Calculated properties

oxygen vacancy with incorporated nitrogen near the interface between amorphous Al2O3 and the amorphous InGaZnO4 beneath it, depth in a-Al2O3 = 2.0 Å, relative to interface 2 by HSE06 (remark: one site in one model; not checked against measurements) → E_b(N) at constant q = 0 (vs. free N atom, E_b > 0 means bound) 5.51 eV
GeAsSe [Pnna, #52], Cl-on-Se substitution, chemical potentials referenced to the elemental phases by rev-vdW-DF2 with HSE06 band edges (remark: not checked against measurements) → formation energy with the Fermi level at midgap -0.17 eV, equilibrium charge state for a mid-gap Fermi level 1 e
gas-phase dissociation Ni(NMe2)2 → Ni(NMe2) + NMe2 by PBE0-D3(BJ)//ωB97X-D3(BJ) (remark: not checked against measurements; a ground state's spin is unsure) → bond cleavage energy at 0 K 2.89 eV
interstitial O in amorphous InGaZnO4 of low density (5.53 g/cm³), charge -2, as an oxide ion, with O bonded to In at 2.05 Å, In at 2.06 Å, In at 2.10 Å by r²SCAN (remark: a learned potential made the glass) → highest harmonic vibrational frequency of the defect atoms (host fixed) 607 cm-1, Bader charge q_Bader of that O -1.24 e
bare C54-TiSi2(001), surface Si atom (bonded to 4 Ti and 2 Si, and to Mg of the adsorbate; level with the adsorbate-free surface's top heavy atom; one of 2 alike) beside intact adsorbed MgCp2, coverage 0.64 per nm² by r2SCAN+rVV10 (remark: the thin slab distorts; the surface is metastable, as it has a lower form; partly dissociated, with a bond stretched by over 18%) → min. Si-Ti bond distance 2.55 angstrom, longest Si–Ti bond length 2.78 angstrom, shortest Si–Si bond length 2.58 angstrom, longest Si–Si bond length 2.60 angstrom, bond length between surface Si and adsorbate Mg 2.87 angstrom
H-terminated Si(111) with one H per top-layer Si atom, etch step (*Si)SiH2F + HF(g) → *SiH + SiH2F2(g) (HF breaking the last Si-Si back bond), 1.15 nm² surface cell by ωB97M-V//r2SCAN+rVV10 (remark: r2SCAN+rVV10 missed its lab check on barriers) → ΔE‡ relative to the adsorbed state 1.56 eV, transition-state energy relative to the separated reactants 1.27 eV, activation energy of the reverse reaction, measured from the adsorbed products 2.71 eV
Si substituting for Mo at the coincidence interface of tetragonal MoSi2(110) with bcc Ta(110), substituting on the most open Mo site, one antisite atom per 1.06 nm², matched at 3:7 surface cells, rotated by 24.7°, Ta strained by 1.4% and -3.1% by r²SCAN (remark: not checked against measurements; an idealized interface, with no sites tried inside the Ta) → solute segregation energy, referenced to a substitutional site in bulk MoSi2 (negative values favour segregation) -3.25 eV
bixbyite diindium trioxide, S-on-O substitution, spin-polarized, total moment 1 μB at charge state +1 and 0 μB at charge state 0 by HSE06 (remark: one charge is never the lowest (negative U); the host also self-traps holes; such barriers missed their lab check, and real ones can be far lower) → activation barrier for capture of a hole at charge 0, Marcus model 0.00 eV
gallium(III) antimonide [F-43m, #216], 90° Shockley partial dislocation, Burgers vector 1/6⟨112⟩, line along ⟨110⟩, glide plane (111), core structure: glide set, with the single-period reconstruction, dipole array with cores 21 Å apart by r²SCAN (remark: not checked against measurements; the cell has little or no gap, so it may not be converged) → E_core (r_c = b, mean of Ga and Sb cores) 0.130 eV/Å, average line energy of the Ga- and Sb-terminated dislocation cores, sum of core, elastic strain and fault terms 0.449 eV/Å
β-Si3N4(0001) with 6.0 F and 6.0 NH per nm², recoil ejection of SiF from the surface, 21.86 eV center-of-mass recoil of SiF along the outward normal, with its Si atom 1.28 Å below the highest atom and 3 Si-N bonds to the substrate, cell area 1.50 nm², T = 0 K, one trajectory by r2SCAN molecular dynamics → increase in potential energy at t = 76.17 fs 16.18 eV, increase in potential energy at t = 119.61 fs 15.74 eV
surface reaction CHCHO_ads → HCO_ads + CH_ads over Rh(211) by harmonic transition-state theory on rev-vdW-DF2 (remark: this method missed its lab check on barriers) → log10(k_f/s⁻¹) at 200 °C 4.6, log10(k_f/s⁻¹) at 300 °C 6.0, log10(k_f/s⁻¹) at 400 °C 7.0, log10 of the reverse reaction rate per site in s⁻¹ at unit coverages and 300 °C 1.4
4H-SiC [P63mc], P on C's site next to interstitial H, 4H polytype, charge 0, on the C site with 4 Si at 1.89 Å, atom: Si with 1 H at 1.54 Å, 3 C at 1.87 to 1.88 Å and 1 P at 2.23 Å, 1.5 Å from the defect by r²SCAN → Si Bader charge q (ground state) 2.74 e, change in Si Bader charge relative to the perfect crystal 0.01 e
gas-phase dissociative ionization e⁻ + Ge(OMe) → Ge⁺ + OCH3 + 2 e⁻ by B2GP-PLYP-D3(BJ)//ωB97X-D3(BJ) (remark: not checked against measurements) → minimum energy thermochemically required for the reaction at 0 K 11.46 eV
c(4×4)β reconstruction of clean GaAs(001), reaction Zn(CH3)2(g) → ZnCH3* + CH3* (dissociative adsorption) at the two atoms of one dimer (bare As and bare As), site: central dimer of a block, cell area: 1.28 nm² by HSE06-D3(BJ)//r2SCAN+rVV10 (remark: r2SCAN+rVV10 missed its lab check on barriers; other bonds change too) → transition-state energy relative to the adsorbed state 1.27 eV, transition-state energy relative to the separated reactants 0.67 eV, reverse activation energy 2.04 eV, maximum uphill energy along the reaction pathway, from any state to any later one 1.27 eV
reaction of adsorbed Ta(CH3) with adsorbed H to give adsorbed Ta and adsorbed CH4 on the Si-terminated (10-12) surface of TaSi2 by harmonic transition-state theory on rev-vdW-DF2 (remark: this method missed its lab check on barriers; the saddle is only one stage's, and another may be higher; DFT didn't follow the whole path) → log10 of the forward rate constant in s⁻¹ at 200 °C, per site at unit coverages 2.6, log10 of the forward rate constant in s⁻¹ at 300 °C, per site at unit coverages 4.4, log10 of the forward rate constant in s⁻¹ at 400 °C, per site at unit coverages 5.7, log10 of the reverse reaction rate per site in s⁻¹ at unit coverages and 300 °C 9.2
F on O's site in a stack of amorphous ZrO2 between Pt(111) electrodes, 2.4 Å from the electrode's outer plane at interface 1, at a site bonded to 1 Pt + 3 Zr, 9.9×10¹³ per cm² by PBEsol (remark: one site in one model) → Bader electron transfer from the defect to the electrode 0.33, atoms-in-molecules (AIM) net charge on the fluorine atom -0.77 e